Simulation summary

C4H5CoN9 [P21/c, monoclinic]; r²SCAN+rVV10; mean atoms-in-molecules (AIM) charge on Co 1.35 e; mean atoms-in-molecules (AIM) charge on C 0.70 e; mean atoms-in-molecules (AIM) charge on N -0.60 e; mean atoms-in-molecules (AIM) charge on H 0.25 e
WRu2Ir [Cmcm, orthorhombic]; r²SCAN; mean atoms-in-molecules (AIM) charge on W 1.07 e; mean atoms-in-molecules (AIM) charge on Ru -0.15 e; mean atoms-in-molecules (AIM) charge on Ir -0.77 e
AgCl2 [C2/m]; r²SCAN+rVV10; mean atoms-in-molecules (AIM) charge on Ag 0.83 e; mean atoms-in-molecules (AIM) charge on Cl -0.42 e
KUNb6Cl18 [R3, rhombohedral]; r²SCAN+U; mean atoms-in-molecules (AIM) charge on K 0.91 e; mean atoms-in-molecules (AIM) charge on U 2.16 e; mean atoms-in-molecules (AIM) charge on Nb 1.39 e; mean atoms-in-molecules (AIM) charge on Cl -0.63 e